Computed values

With PBEsol on r2SCAN geometries, we obtain for one impact of a neutral 8 eV He atom on clean W(100) surface (incident along the normal, on a line that passes 1.87 Å from W at the top and 1.94 Å from W at the top, slab at 0 K, at the moment of the greatest force on the projectile) (remark: not checked against measurements; one trajectory, not a mean) a potential energy relative to the slab at rest and the projectile at infinity of 7.13 eV.
Calculations on O-site vacancy in amorphous quaternary In–Ga–Zn–O, In:Ga:Zn = 2:1:3 (162-atom sample no. 2) with DD-PBE0 + transition-state theory with r2SCAN prefactors (remark: a learned potential made the glass; not checked against measurements; corrected for the glass's own relaxation) yield a log10 of the defect diffusion coefficient in cm²/s for charge state +2 at 100 °C of -12.7, a log10 of the defect diffusion coefficient in cm²/s for charge state +2 at 200 °C of -10.1, a log10 of the defect diffusion coefficient in cm²/s for charge state +2 at 300 °C of -8.4 and a log10 of the defect diffusion coefficient in cm²/s for charge state +2 at 400 °C of -7.3.
With transition-state theory on ωB97M-V//PBE0-D3(BJ), we obtain for the gas-phase reaction SeH(NEt2) → SeH(NHEt) + C2H4 (remark: not checked against measurements) a log10 k_uni (s⁻¹) in the high-pressure limit at 200 °C of -17.8, a log10 k_uni (s⁻¹) in the high-pressure limit at 300 °C of -12.2 and a log10 k_uni (s⁻¹) in the high-pressure limit at 400 °C of -8.3.
With DFT-PBEsol, we obtain for an O vacancy in a stack of orthorhombic Hf0.5Zr0.5O2 between TiN(111) electrodes (1.4 Å from the electrode's outer plane at interface 2, at a site bonded to 2 Hf + 3 Ti, 6.3×10¹³ per cm²) (remark: one site in one model; not checked against measurements) a defect formation energy, EF set by the metal electrode, μ from the total energy of the O2 molecule of 5.22 eV, an E_scav(O), this site → interstitial in the electrode interior (negative = exothermic) of 6.32 eV, an energy cost of moving oxygen from this site into an existing nitrogen vacancy in the electrode (negative when favourable) of 0.68 eV and a ΔE for O transfer from this site to the nearest interface (negative = exothermic) of -0.22 eV.
Calculations on an In atom (with a share of the trapped electrons; neighbours O at 2.13, 2.14, 2.18 and 2.49 Å; nearest metal In at 2.82 Å; 5.17 Å from the defect) at interstitial H (charge -1; as a hydroxyl; nearest metals In at 2.4 Å, Zn at 2.5 Å, In at 2.5 Å, In at 2.8 Å and In at 2.9 Å) in amorphous In-Ga-Zn-O (In:Ga:Zn = 4:1:1) with LAK ΔSCF on r2SCAN geometries (remark: not checked against measurements; a learned potential made the glass; metals trap two of the electrons, and in HSE06 such forms are almost never as stable as charge +1; includes a lasting rearrangement of the glass; without the cell's charged background, about 0.2 eV higher per unit of positive charge) yield a XPS chemical shift ΔEb of the In 3d level relative to its mean in the defect-free film of -0.37 eV.
With PBE0-D3(BJ)/SMD//B3LYP-D4 with no outer waters, we obtain for the complex formation equilibrium [In(H2O)6]³⁺ + C10H8N2 ⇄ [In(C10H8N2)(H2O)4]³⁺ + 2 H2O in aqueous medium (ligand, in any protonation state: 2,2′-bipyridine) (remark: the same calculation in ωB97M-V/SMD missed its lab check; the method's mean absolute error on like measurements is 8.8 log units) a decadic logarithm of the complexation constant at 25 °C of 13.8.
Calculations on the NiAl(110) slab with one Ga atom substituted at the Ni site 0.2 Å below its Al/Ni-terminated surface (Ga relaxes off the site) with RPBE on rescaled rev-vdW-DF2 geometries (remark: the same calculation in rev-vdW-DF2 missed its lab check on pure metals) yield a Ga_Ni defect formation energy with chemical potentials from gas-phase GaH3 minus 3/2 H2 for Ga and the ferromagnetic elemental solid for Ni of -0.89 eV and a segregation energy E_seg with respect to the same type of site at a depth of 4.2 Å (negative if this site is favoured) of -1.59 eV.
With DFT-PBEsol, we obtain for Ti at the Σ13 (31-40)[0001] STGB in hcp Ru (one solute atom per 0.83 nm²) (remark: only its sign in r2SCAN was checked against measurements) a Rice-Wang strengthening energy per solute atom (positive = strengthening, negative = embrittling), solute in its most stable site on either fracture surface of -0.18 eV.
With rev-vdW-DF2, we obtain for *CH3NH → *CH3N + *H on the Al/Co-terminated CoAl(110) facet (remark: this method missed its lab check) an activation energy (Ea) relative to the adsorbed reactant state of 0.42 eV.
With optB88-vdW on rev-vdW-DF2 geometries, we obtain for an ordered monolayer of the alcohol C8H18O (R-OH → RO* + H*, R = octyl, H* on a surface anion) on clean (001) surface of monoclinic WO3 (remark: this kind of calculation missed its lab check; at one density or more, protons moved, so the layer isn't quite the equation's product) a molecular surface concentration (1.84 or 3.69, whichever has the lower energy per molecule) of 3.69 molecules/nm².
Calculations on a neutral Zn atom interacting with a neutral Ba atom in vacuum (lowest electronic state found, classical scattering by the repulsive part of the potential, Ba striking Zn at rest, by laboratory energy) with scalar-relativistic r2SCAN (remark: not checked against measurements) yield a Sn at 310 eV of 629 eV Å², a Sn at 930 eV of 1180 eV Å², a Sn at 3100 eV of 2210 eV Å² and a Sn at 9301 eV of 3500 eV Å².
Calculations on a zinc–zinc defect pair (Zn_Si–Zn_Si) in silicon (charge +1, spin 1/2, about C2h symmetry, nucleus: Si with 4 Si at 2.35 to 2.36 Å, 5.9 Å from the atom with the most spin, mean of 4 alike) with DD-PBE0 on HSE06 geometries (remark: probably depends on the cell's size; sensitive to the k-mesh; rough, as it's sensitive to the k-mesh; the isotropic part lacks core polarization) yield an isotropic hyperfine interaction with the ²⁹Si nucleus of -0.93 MHz and a b(²⁹Si) (A∥ = a + 2b) of -1.19 MHz.
Calculations on an interstitial H atom near the interface of Al2O3 with Al0.25Ga0.75N(0001) (1.4 Å into the amorphous Al2O3 from interface 1, the Ga face, (0001), of Al0.25Ga0.75N against Al2O3, bonded to 1 H at charge +1, bonded to 1 Al + 1 Ga at charge -1) with hybrid DFT (HSE06) (remark: one site in one model; a metastable level; the defect moves or rebonds away from this site; its depth differs with its charge; this method missed its lab check; includes rebonding) yield a vertical charge transition level above the Al0.25Ga0.75N VBM (charge 0 → -1) of 4.31 eV, a Franck-Condon relaxation energy in charge state -1 after the vertical transition from 0 of 1.66 eV, a vertical charge transition level above the Al0.25Ga0.75N VBM (charge -1 → 0) of 0.26 eV, a Franck-Condon relaxation energy in charge state 0 after the vertical transition from -1 of 2.39 eV and a mass-weighted atomic displacement on charge capture or emission, ΔQ (0/-1) of 5.7 amu^½ Å.
Calculations on interstitial H in amorphous In-Ga-Zn oxide (In:Ga:Zn = 1:4:1) with hybrid DFT (HSE06) (remark: a learned potential made the glass; not checked against measurements; the RPA puts such levels lower in energy) yield a width (standard deviation) of the distribution of (+1/-1) transition levels over sites (charge -1 limited to the hydride form) of 0.26 eV.
Calculations on the reaction Zn* + F* + Sn(acac)2(g) → Zn(acac)* + SnF(acac)(g) at a top Zn atom (originally bonded to 4 F and 1 O) on fluorinated wz-ZnO(10-10), 11.9 F nm⁻² (1.34 nm² cell) with RPBE//r2SCAN+rVV10 (remark: not checked against measurements; the surface is metastable, as it has a lower form) yield a ligand-uptake reaction energy of 0.23 eV.
With LAK on r2SCAN geometries, we obtain for a Zn atom (neighbours O at 1.93, 1.95 and 1.99 Å; nearest metal Zn at 2.89 Å; 1.93 Å from the defect) at an O vacancy (charge +1; the missing O was bonded to 4 Zn; nearest metals Zn at 1.8 Å, Zn at 1.9 Å, Zn at 2.0 Å, Zn at 2.3 Å and Ga at 3.5 Å) in amorphous In-Ga-Zn-O (In:Ga:Zn = 1:1:4) (remark: not checked against measurements; a learned potential made the glass; the isotropic part lacks core polarization; this form is never the stable one in HSE06) an isotropic value of the ⁶⁷Zn hyperfine A tensor of 82.0 MHz, a smallest-magnitude principal component of the zinc-67 hyperfine interaction of 73.0 MHz, a ⁶⁷Zn hyperfine tensor eigenvalue of second-largest magnitude of 76.0 MHz and a principal value of A(⁶⁷Zn) with the largest magnitude of 97.0 MHz.